Relaxed structures from a DFT study of an adlayer of ZrCp on Al-terminated D023-ZrAl3(110)

They can include metastable forms and reference structures, such as a clean host or a free molecule. Learned potentials proposed many of the starting structures, and made any amorphous part.

A slab (Al110C25H25Zr35), relaxed in rev-vdW-DF2 with the first 80 atoms held:
195
Lattice="16.5987 0 0 -7.5872 14.7631 0 0 0 27.5" pbc="T T F"
Al 8.299 0 6
Al 15.389 0.738 6
Al 5.881 1.476 6
Al 12.971 2.215 6
Al 3.462 2.953 6
Al 10.552 3.691 6
Al 1.044 4.429 6
Al 8.134 5.167 6
Al -1.375 5.905 6
Al 5.715 6.643 6
Al -3.794 7.382 6
Al 3.296 8.12 6
Al 10.386 8.858 6
Al 0.878 9.596 6
Al 7.968 10.334 6
Al -1.541 11.072 6
Al 5.549 11.81 6
Al -3.959 12.549 6
Al 3.131 13.287 6
Al -6.378 14.025 6
Al 3.546 0.37 7.417
Zr 10.692 1.2 7.417
Zr 1.07 1.753 7.417
Al 8.216 2.583 7.417
Al -1.292 3.323 7.417
Zr 5.854 4.153 7.417
Zr 12.831 4.705 7.417
Al 3.379 5.535 7.417
Al 10.47 6.275 7.417
Zr 1.017 7.105 7.417
Zr 7.994 7.658 7.417
Al -1.458 8.488 7.417
Al 5.633 9.228 7.417
Zr -3.82 10.058 7.417
Zr 3.157 10.611 7.417
Al 10.303 11.441 7.417
Al 0.796 12.181 7.417
Zr 7.942 13.011 7.417
Zr -1.68 13.563 7.417
Al 5.466 14.393 7.417
Al 8.299 0 8.834
Al 15.389 0.738 8.834
Al 5.881 1.476 8.834
Al 12.971 2.215 8.834
Al 3.462 2.953 8.834
Al 10.552 3.691 8.834
Al 1.044 4.429 8.834
Al 8.134 5.167 8.834
Al -1.375 5.905 8.834
Al 5.715 6.643 8.834
Al -3.794 7.382 8.834
Al 3.296 8.12 8.834
Al 10.386 8.858 8.834
Al 0.878 9.596 8.834
Al 7.968 10.334 8.834
Al -1.541 11.072 8.834
Al 5.549 11.81 8.834
Al -3.959 12.549 8.834
Al 3.131 13.287 8.834
Al -6.378 14.025 8.834
Zr 3.488 0.276 10.25
Al 10.634 1.106 10.25
Al 1.127 1.846 10.25
Zr 8.273 2.676 10.25
Zr -1.349 3.229 10.25
Al 5.797 4.059 10.25
Al 12.889 4.799 10.25
Zr 3.436 5.629 10.25
Zr 10.413 6.182 10.25
Al 0.96 7.012 10.25
Al 8.051 7.752 10.25
Zr -1.401 8.582 10.25
Zr 5.576 9.134 10.25
Al -3.877 9.964 10.25
Al 3.214 10.704 10.25
Zr 10.36 11.534 10.25
Zr 0.738 12.087 10.25
Al 7.885 12.917 10.25
Al -1.623 13.657 10.25
Zr 5.523 14.487 10.25
Al 5.859 1.468 11.629
Al 3.463 2.931 11.641
Al 1.023 4.422 11.63
Al -1.373 5.884 11.646
Al 12.782 7.374 11.637
Al 10.387 8.836 11.639
Al 7.946 10.326 11.626
Al 5.55 11.788 11.646
Al 3.108 13.28 11.638
Al 0.713 14.742 11.642
Al 15.38 0.743 11.73
Al 12.974 2.208 11.72
Al 10.544 3.697 11.729
Al 8.138 5.159 11.722
Al 5.705 6.648 11.73
Al 3.301 8.112 11.723
Al 0.87 9.601 11.729
Al -1.537 11.065 11.721
Al -3.969 12.553 11.73
Al -6.373 14.016 11.725
Al 8.215 2.585 13.026
Al 3.376 5.534 13.025
Al -1.463 8.485 13.024
Al 10.302 11.442 13.025
Al 5.46 14.388 13.024
Zr 10.672 1.181 13.104
Zr 1.058 1.716 13.073
Zr 5.834 4.132 13.103
Zr 12.819 4.671 13.074
Zr 0.999 7.086 13.104
Zr 7.979 7.619 13.073
Zr -3.839 10.037 13.104
Zr 3.146 10.576 13.075
Zr 7.922 12.99 13.105
Zr -1.695 13.528 13.073
Al 3.523 0.316 13.383
Al -1.303 3.284 13.369
Al 10.452 6.226 13.375
Al 5.612 9.178 13.379
Al 0.783 12.141 13.371
Al 5.91 1.461 14.33
Al 1.071 4.413 14.335
Al 7.99 10.314 14.323
Al 3.445 2.933 14.362
Al -1.393 5.897 14.376
Al -3.764 7.368 14.351
Al 10.368 8.836 14.355
Al 5.531 11.798 14.376
Al 3.165 13.278 14.355
Al 0.693 14.745 14.365
Al 12.992 2.218 14.622
Al 8.148 5.16 14.646
Al 3.311 8.114 14.646
Al -1.523 11.08 14.631
Al 15.427 0.763 14.67
Al 10.579 3.709 14.684
Al 5.739 6.656 14.684
Al 0.909 9.618 14.669
Al -3.94 12.559 14.691
Al -6.366 14.015 14.658
Zr 8.198 2.513 15.804
Zr 3.357 5.47 15.803
Zr -1.467 8.458 15.802
Zr 10.268 11.355 15.801
Zr 5.473 14.365 15.804
H 5.522 2.086 17.424
H 7.585 11.655 17.442
H 0.71 5.872 17.474
H 11.685 1.825 17.57
C 6.564 2.3 17.649
H 6.648 4.548 17.648
H -3.187 10.392 17.621
H 2.882 14.159 17.581
C 12.164 0.866 17.745
C 1.758 5.701 17.708
H -3.932 7.779 17.654
H 8.755 9.249 17.708
C 8.632 11.484 17.685
C 3.941 14.35 17.741
H 1.866 3.468 17.827
C 7.154 3.594 17.781
H 2.612 7.778 17.83
C -2.924 8.166 17.78
C -2.537 9.538 17.789
C 9.247 10.212 17.822
H 7.437 0.252 17.929
C 7.574 1.33 17.922
C 2.367 4.431 17.89
C 2.762 6.702 17.866
C 9.624 12.485 17.905
H 9.465 13.56 17.909
C 13.541 0.671 18.046
C -1.754 7.382 18.023
C -1.142 9.603 18.042
C 4.934 13.369 18.035
H 14.292 1.452 18.133
C 8.519 3.419 18.14
C 3.997 6.039 18.145
H -1.723 6.3 18.12
C 10.617 10.419 18.12
H -0.547 10.51 18.111
H 4.765 12.298 18.128
C 8.774 2.027 18.223
C 3.744 4.639 18.156
C -0.658 8.278 18.181
C -5.739 11.82 18.175
C 6.171 14.045 18.22
H 9.239 4.213 18.322
H 11.351 9.635 18.29
H 4.474 3.86 18.351
H 4.947 6.522 18.357
H 0.37 7.999 18.394
H -4.797 12.302 18.424
H 9.725 1.573 18.487
H 7.121 13.579 18.465

A slab (Al110C25H25Zr35), relaxed in rev-vdW-DF2 with the first 80 atoms held:
195
Lattice="16.5987 0 0 -7.5872 14.7631 0 0 0 27.5" pbc="T T F"
Al 8.299 0 6
Al 15.389 0.738 6
Al 5.881 1.476 6
Al 12.971 2.215 6
Al 3.462 2.953 6
Al 10.552 3.691 6
Al 1.044 4.429 6
Al 8.134 5.167 6
Al -1.375 5.905 6
Al 5.715 6.643 6
Al -3.794 7.382 6
Al 3.296 8.12 6
Al 10.386 8.858 6
Al 0.878 9.596 6
Al 7.968 10.334 6
Al -1.541 11.072 6
Al 5.549 11.81 6
Al -3.959 12.549 6
Al 3.131 13.287 6
Al -6.378 14.025 6
Al 3.546 0.37 7.417
Zr 10.692 1.2 7.417
Zr 1.07 1.753 7.417
Al 8.216 2.583 7.417
Al -1.292 3.323 7.417
Zr 5.854 4.153 7.417
Zr 12.831 4.705 7.417
Al 3.379 5.535 7.417
Al 10.47 6.275 7.417
Zr 1.017 7.105 7.417
Zr 7.994 7.658 7.417
Al -1.458 8.488 7.417
Al 5.633 9.228 7.417
Zr -3.82 10.058 7.417
Zr 3.157 10.611 7.417
Al 10.303 11.441 7.417
Al 0.796 12.181 7.417
Zr 7.942 13.011 7.417
Zr -1.68 13.563 7.417
Al 5.466 14.393 7.417
Al 8.299 0 8.834
Al 15.389 0.738 8.834
Al 5.881 1.476 8.834
Al 12.971 2.215 8.834
Al 3.462 2.953 8.834
Al 10.552 3.691 8.834
Al 1.044 4.429 8.834
Al 8.134 5.167 8.834
Al -1.375 5.905 8.834
Al 5.715 6.643 8.834
Al -3.794 7.382 8.834
Al 3.296 8.12 8.834
Al 10.386 8.858 8.834
Al 0.878 9.596 8.834
Al 7.968 10.334 8.834
Al -1.541 11.072 8.834
Al 5.549 11.81 8.834
Al -3.959 12.549 8.834
Al 3.131 13.287 8.834
Al -6.378 14.025 8.834
Zr 3.488 0.276 10.25
Al 10.634 1.106 10.25
Al 1.127 1.846 10.25
Zr 8.273 2.676 10.25
Zr -1.349 3.229 10.25
Al 5.797 4.059 10.25
Al 12.889 4.799 10.25
Zr 3.436 5.629 10.25
Zr 10.413 6.182 10.25
Al 0.96 7.012 10.25
Al 8.051 7.752 10.25
Zr -1.401 8.582 10.25
Zr 5.576 9.134 10.25
Al -3.877 9.964 10.25
Al 3.214 10.704 10.25
Zr 10.36 11.534 10.25
Zr 0.738 12.087 10.25
Al 7.885 12.917 10.25
Al -1.623 13.657 10.25
Zr 5.523 14.487 10.25
Al 5.858 1.468 11.628
Al 3.462 2.929 11.644
Al 1.021 4.422 11.633
Al -1.374 5.885 11.646
Al 12.782 7.374 11.637
Al 10.386 8.836 11.641
Al 7.947 10.327 11.621
Al 5.55 11.788 11.649
Al 3.108 13.28 11.638
Al 0.712 14.742 11.641
Al 15.379 0.744 11.73
Al 12.973 2.209 11.72
Al 10.543 3.697 11.731
Al 8.137 5.159 11.723
Al 5.704 6.648 11.729
Al 3.3 8.113 11.723
Al 0.869 9.602 11.73
Al -1.539 11.065 11.72
Al -3.971 12.553 11.731
Al -6.374 14.017 11.725
Al 8.212 2.584 13.025
Al 3.374 5.534 13.023
Al -1.466 8.484 13.024
Al 10.302 11.445 13.027
Al 5.459 14.39 13.024
Zr 10.671 1.182 13.104
Zr 1.056 1.716 13.075
Zr 5.833 4.131 13.104
Zr 12.817 4.674 13.073
Zr 0.998 7.087 13.106
Zr 7.977 7.62 13.071
Zr -3.842 10.037 13.105
Zr 3.144 10.578 13.075
Zr 7.921 12.991 13.105
Zr -1.699 13.526 13.073
Al 3.518 0.313 13.384
Al -1.305 3.286 13.369
Al 10.449 6.227 13.378
Al 5.611 9.181 13.375
Al 0.781 12.142 13.371
Al 5.901 1.457 14.327
Al 1.071 4.413 14.341
Al 7.985 10.313 14.311
Al 3.443 2.933 14.366
Al -1.392 5.898 14.377
Al -3.765 7.368 14.352
Al 10.364 8.836 14.357
Al 5.529 11.805 14.381
Al 3.158 13.277 14.355
Al 0.691 14.748 14.361
Al 12.989 2.227 14.623
Al 3.314 8.119 14.643
Al -1.524 11.082 14.627
Al 15.418 0.762 14.669
Al 10.571 3.707 14.686
Al 8.144 5.164 14.652
Al 5.742 6.659 14.678
Al 0.91 9.619 14.674
Al -3.947 12.556 14.696
Al -6.371 14.014 14.662
Zr 8.182 2.516 15.801
Zr 3.36 5.475 15.799
Zr -1.467 8.468 15.804
Zr 10.244 11.352 15.803
Zr 5.452 14.379 15.804
H 7.619 12.099 17.406
H 5.568 3.094 17.475
H 8.268 9.498 17.55
H -3.74 9.825 17.528
H 11.206 1.498 17.57
H 0.965 4.414 17.605
H 1.326 7.09 17.586
H 6.482 0.578 17.72
C 6.589 2.814 17.715
C 1.909 4.936 17.748
C 8.941 10.334 17.725
C 8.597 11.709 17.673
H 3.037 13.612 17.695
C 11.908 0.693 17.769
C 7.072 1.485 17.829
C 2.092 6.346 17.781
H -3.563 7.142 17.796
C -2.841 9.263 17.759
C 4.02 14.064 17.803
C 7.678 3.706 17.921
H 7.628 4.792 17.934
C -2.742 7.851 17.867
C -1.549 9.82 17.927
H -1.301 10.878 17.92
C 13.297 0.854 18.005
H 13.834 1.799 18.043
C 3.176 4.327 17.993
C 10.319 10.24 18.05
C 9.758 12.474 17.971
H -6.783 13.558 18.037
C 8.463 1.547 18.102
H 3.357 3.259 18.085
C 3.458 6.614 18.051
C -1.374 7.527 18.099
H 3.912 7.598 18.139
C -0.635 8.749 18.136
C 5.238 13.362 18.056
C 8.846 2.918 18.162
C 4.132 5.371 18.177
H 10.867 9.311 18.193
C -5.766 11.563 18.204
H 5.337 12.287 18.189
C 6.279 14.33 18.178
H 9.115 0.691 18.259
H -0.977 6.528 18.264
H 0.425 8.86 18.348
H 9.834 3.304 18.405
H 5.187 5.242 18.406
H 7.325 14.126 18.393
H -4.756 11.832 18.502

A slab (Al110C25H25Zr35), relaxed in rev-vdW-DF2 with the first 80 atoms held:
195
Lattice="16.5987 0 0 -7.5872 14.7631 0 0 0 27.5" pbc="T T F"
Al 8.299 0 6
Al 15.389 0.738 6
Al 5.881 1.476 6
Al 12.971 2.215 6
Al 3.462 2.953 6
Al 10.552 3.691 6
Al 1.044 4.429 6
Al 8.134 5.167 6
Al -1.375 5.905 6
Al 5.715 6.643 6
Al -3.794 7.382 6
Al 3.296 8.12 6
Al 10.386 8.858 6
Al 0.878 9.596 6
Al 7.968 10.334 6
Al -1.541 11.072 6
Al 5.549 11.81 6
Al -3.959 12.549 6
Al 3.131 13.287 6
Al -6.378 14.025 6
Al 3.546 0.37 7.417
Zr 10.692 1.2 7.417
Zr 1.07 1.753 7.417
Al 8.216 2.583 7.417
Al -1.292 3.323 7.417
Zr 5.854 4.153 7.417
Zr 12.831 4.705 7.417
Al 3.379 5.535 7.417
Al 10.47 6.275 7.417
Zr 1.017 7.105 7.417
Zr 7.994 7.658 7.417
Al -1.458 8.488 7.417
Al 5.633 9.228 7.417
Zr -3.82 10.058 7.417
Zr 3.157 10.611 7.417
Al 10.303 11.441 7.417
Al 0.796 12.181 7.417
Zr 7.942 13.011 7.417
Zr -1.68 13.563 7.417
Al 5.466 14.393 7.417
Al 8.299 0 8.834
Al 15.389 0.738 8.834
Al 5.881 1.476 8.834
Al 12.971 2.215 8.834
Al 3.462 2.953 8.834
Al 10.552 3.691 8.834
Al 1.044 4.429 8.834
Al 8.134 5.167 8.834
Al -1.375 5.905 8.834
Al 5.715 6.643 8.834
Al -3.794 7.382 8.834
Al 3.296 8.12 8.834
Al 10.386 8.858 8.834
Al 0.878 9.596 8.834
Al 7.968 10.334 8.834
Al -1.541 11.072 8.834
Al 5.549 11.81 8.834
Al -3.959 12.549 8.834
Al 3.131 13.287 8.834
Al -6.378 14.025 8.834
Zr 3.488 0.276 10.25
Al 10.634 1.106 10.25
Al 1.127 1.846 10.25
Zr 8.273 2.676 10.25
Zr -1.349 3.229 10.25
Al 5.797 4.059 10.25
Al 12.889 4.799 10.25
Zr 3.436 5.629 10.25
Zr 10.413 6.182 10.25
Al 0.96 7.012 10.25
Al 8.051 7.752 10.25
Zr -1.401 8.582 10.25
Zr 5.576 9.134 10.25
Al -3.877 9.964 10.25
Al 3.214 10.704 10.25
Zr 10.36 11.534 10.25
Zr 0.738 12.087 10.25
Al 7.885 12.917 10.25
Al -1.623 13.657 10.25
Zr 5.523 14.487 10.25
Al 5.859 1.469 11.63
Al 3.463 2.931 11.642
Al 1.023 4.422 11.632
Al -1.373 5.884 11.645
Al 12.782 7.374 11.637
Al 10.387 8.836 11.64
Al 7.947 10.326 11.628
Al 5.551 11.788 11.646
Al 3.109 13.28 11.638
Al 0.713 14.742 11.642
Al 15.381 0.743 11.729
Al 12.975 2.207 11.721
Al 10.545 3.696 11.73
Al 8.139 5.158 11.723
Al 5.706 6.648 11.73
Al 3.302 8.112 11.723
Al 0.871 9.601 11.729
Al -1.536 11.064 11.722
Al -3.968 12.553 11.73
Al -6.372 14.016 11.724
Al 8.216 2.584 13.026
Al 3.376 5.533 13.025
Al -1.461 8.485 13.024
Al 10.303 11.441 13.026
Al 5.462 14.388 13.025
Zr 10.673 1.181 13.105
Zr 1.059 1.715 13.073
Zr 5.835 4.131 13.103
Zr 12.82 4.671 13.074
Zr 0.999 7.085 13.104
Zr 7.98 7.619 13.074
Zr -3.838 10.037 13.104
Zr 3.147 10.575 13.075
Zr 7.923 12.99 13.105
Zr -1.694 13.527 13.073
Al 3.525 0.316 13.382
Al -1.303 3.282 13.371
Al 10.453 6.225 13.377
Al 5.614 9.178 13.379
Al 0.784 12.139 13.371
Al 5.911 1.46 14.332
Al 1.073 4.413 14.338
Al 7.993 10.315 14.327
Al 3.446 2.933 14.363
Al -1.392 5.895 14.374
Al -3.761 7.368 14.351
Al 10.369 8.835 14.357
Al 5.532 11.797 14.374
Al 3.166 13.276 14.354
Al 0.694 14.743 14.364
Al 12.992 2.217 14.627
Al 8.149 5.159 14.648
Al 3.313 8.113 14.645
Al -1.521 11.077 14.633
Al 15.427 0.761 14.671
Al 10.58 3.708 14.685
Al 5.742 6.657 14.683
Al 0.912 9.618 14.671
Al -3.937 12.56 14.689
Al -6.365 14.015 14.655
Zr 8.2 2.51 15.803
Zr 3.363 5.47 15.804
Zr -1.46 8.452 15.803
Zr 10.276 11.357 15.802
Zr 5.473 14.359 15.805
H 5.525 2.147 17.433
H 7.59 11.562 17.447
H 0.711 5.775 17.484
H 11.71 1.805 17.608
H -3.963 7.866 17.626
H -3.098 10.443 17.631
H 2.886 14.148 17.583
C 6.574 2.326 17.657
H 6.729 4.57 17.681
C 1.767 5.652 17.71
C 8.644 11.447 17.685
C 3.946 14.328 17.745
C 12.181 0.838 17.766
C 7.205 3.599 17.797
H 2.533 7.765 17.803
C -2.939 8.204 17.767
H 8.879 9.221 17.761
C -2.489 9.557 17.791
H 7.382 0.248 17.909
C 7.552 1.322 17.915
H 1.974 3.426 17.858
C 2.432 4.412 17.907
C 2.728 6.697 17.854
C 9.323 10.21 17.851
C 9.587 12.499 17.882
H 9.378 13.566 17.861
C -1.811 7.364 18.014
C 4.93 13.333 18.023
C 13.557 0.625 18.061
C 8.567 3.376 18.146
C 3.99 6.093 18.139
H -1.829 6.28 18.096
C -1.094 9.553 18.059
H -0.458 10.431 18.143
C 10.68 10.491 18.145
H 4.752 12.263 18.099
H 14.316 1.397 18.158
C 8.776 1.976 18.215
C 3.798 4.684 18.168
C -0.676 8.206 18.191
C -5.746 11.902 18.168
C 6.172 13.995 18.215
H 9.313 4.145 18.333
H 4.919 6.62 18.339
H 11.451 9.75 18.336
H 4.564 3.942 18.373
H 0.335 7.877 18.411
H -4.827 12.434 18.402
H 9.711 1.485 18.469
H 7.118 13.517 18.454

A slab (Al110C25H25Zr35), relaxed in rev-vdW-DF2 with the first 80 atoms held:
195
Lattice="16.5987 0 0 -7.5872 14.7631 0 0 0 27.5" pbc="T T F"
Al 8.299 0 6
Al 15.389 0.738 6
Al 5.881 1.476 6
Al 12.971 2.215 6
Al 3.462 2.953 6
Al 10.552 3.691 6
Al 1.044 4.429 6
Al 8.134 5.167 6
Al -1.375 5.905 6
Al 5.715 6.643 6
Al -3.794 7.382 6
Al 3.296 8.12 6
Al 10.386 8.858 6
Al 0.878 9.596 6
Al 7.968 10.334 6
Al -1.541 11.072 6
Al 5.549 11.81 6
Al -3.959 12.549 6
Al 3.131 13.287 6
Al -6.378 14.025 6
Al 3.546 0.37 7.417
Zr 10.692 1.2 7.417
Zr 1.07 1.753 7.417
Al 8.216 2.583 7.417
Al -1.292 3.323 7.417
Zr 5.854 4.153 7.417
Zr 12.831 4.705 7.417
Al 3.379 5.535 7.417
Al 10.47 6.275 7.417
Zr 1.017 7.105 7.417
Zr 7.994 7.658 7.417
Al -1.458 8.488 7.417
Al 5.633 9.228 7.417
Zr -3.82 10.058 7.417
Zr 3.157 10.611 7.417
Al 10.303 11.441 7.417
Al 0.796 12.181 7.417
Zr 7.942 13.011 7.417
Zr -1.68 13.563 7.417
Al 5.466 14.393 7.417
Al 8.299 0 8.834
Al 15.389 0.738 8.834
Al 5.881 1.476 8.834
Al 12.971 2.215 8.834
Al 3.462 2.953 8.834
Al 10.552 3.691 8.834
Al 1.044 4.429 8.834
Al 8.134 5.167 8.834
Al -1.375 5.905 8.834
Al 5.715 6.643 8.834
Al -3.794 7.382 8.834
Al 3.296 8.12 8.834
Al 10.386 8.858 8.834
Al 0.878 9.596 8.834
Al 7.968 10.334 8.834
Al -1.541 11.072 8.834
Al 5.549 11.81 8.834
Al -3.959 12.549 8.834
Al 3.131 13.287 8.834
Al -6.378 14.025 8.834
Zr 3.488 0.276 10.25
Al 10.634 1.106 10.25
Al 1.127 1.846 10.25
Zr 8.273 2.676 10.25
Zr -1.349 3.229 10.25
Al 5.797 4.059 10.25
Al 12.889 4.799 10.25
Zr 3.436 5.629 10.25
Zr 10.413 6.182 10.25
Al 0.96 7.012 10.25
Al 8.051 7.752 10.25
Zr -1.401 8.582 10.25
Zr 5.576 9.134 10.25
Al -3.877 9.964 10.25
Al 3.214 10.704 10.25
Zr 10.36 11.534 10.25
Zr 0.738 12.087 10.25
Al 7.885 12.917 10.25
Al -1.623 13.657 10.25
Zr 5.523 14.487 10.25
Al 8.302 0.003 11.59
Al 5.882 1.478 11.59
Al 3.46 2.954 11.579
Al 1.062 4.441 11.641
Al 5.55 11.835 11.647
Al 3.132 13.285 11.578
Al 15.383 0.734 11.713
Al 12.983 2.213 11.73
Al 10.549 3.697 11.727
Al 8.142 5.169 11.719
Al -1.38 5.903 11.655
Al 5.707 6.654 11.729
Al -3.794 7.385 11.664
Al 3.293 8.113 11.705
Al 10.384 8.862 11.666
Al 0.874 9.608 11.715
Al 7.965 10.33 11.664
Al -1.541 11.064 11.717
Al -3.971 12.55 11.725
Al -6.371 14.028 11.708
Al -1.288 3.345 13.038
Al 5.655 9.244 13.042
Zr 10.703 1.203 13.072
Zr 1.069 1.761 13.076
Zr 5.862 4.161 13.072
Zr 12.832 4.711 13.115
Al 10.49 6.312 13.056
Zr 1.013 7.128 13.088
Zr 7.992 7.662 13.108
Al -1.487 8.468 13.052
Zr -3.827 10.064 13.103
Zr 3.17 10.612 13.073
Al 10.287 11.407 13.058
Zr 7.959 13.019 13.084
Zr -1.682 13.552 13.071
Al 8.258 2.639 13.347
Al 3.507 0.302 13.362
Al 3.399 5.586 13.375
Al 0.764 12.11 13.361
Al 5.511 14.437 13.384
Al 8.303 -0.001 14.249
Al 5.888 1.475 14.249
Al 3.477 2.949 14.231
Al 3.131 13.294 14.229
Al 1.034 4.4 14.363
Al -1.351 5.918 14.41
Al -3.786 7.408 14.439
Al 10.376 8.849 14.448
Al 7.965 10.372 14.443
Al 5.532 11.777 14.38
Al 15.394 0.761 14.6
Al 8.126 5.133 14.617
Al 3.315 8.12 14.569
Al 0.896 9.606 14.617
Al -1.511 11.094 14.615
Al -6.368 14.02 14.583
Al 12.957 2.182 14.677
Al 10.534 3.632 14.656
Al 5.696 6.607 14.665
Al -3.929 12.586 14.66
Zr -1.264 3.325 15.831
Zr 10.458 6.217 15.846
Zr -1.393 8.53 15.85
Zr 5.573 9.212 15.84
Zr 10.316 11.511 15.86
H 2.93 8.401 17.487
H 3.557 11.033 17.502
H 1.088 1.995 17.565
H 8.129 13.082 17.573
H 7.859 5.926 17.681
C 3.913 8.826 17.676
C 4.235 10.212 17.725
H -5.997 14.165 17.695
C 0.151 2.507 17.776
C 8.93 6.064 17.815
H 9.163 8.296 17.776
H -1.305 11.11 17.779
C 9.052 12.55 17.794
C -6.244 13.113 17.822
H 15.272 0.828 17.875
C 15.476 1.895 17.908
C -0.009 3.909 17.926
H 0.788 4.647 17.884
C 9.61 7.314 17.898
H -3.531 9.603 17.903
C -1.339 10.027 17.872
H 9.689 3.962 18.019
C 9.893 5.029 18.006
C 5.086 8.09 18.023
C -2.511 9.232 17.982
C -0.212 9.159 17.971
H 0.83 9.468 17.978
C 14.514 2.921 18.139
H 5.156 7.01 18.123
C 10.987 7.05 18.14
C -0.697 7.831 18.142
C 5.598 10.337 18.101
H 8.341 10.459 18.105
C 9.164 11.161 18.058
C -5.316 12.068 18.094
C -1.391 4.168 18.15
C 11.158 5.642 18.203
C -2.118 7.879 18.153
C 10.541 10.858 18.243
H 6.136 11.273 18.23
H -4.242 12.186 18.218
H 13.452 2.771 18.316
H -1.834 5.145 18.325
H -0.086 6.938 18.253
H -2.787 7.03 18.253
H 11.768 7.794 18.255
C 6.122 9.027 18.282
H 12.099 5.115 18.355
H 10.941 9.883 18.508
H 7.131 8.771 18.599
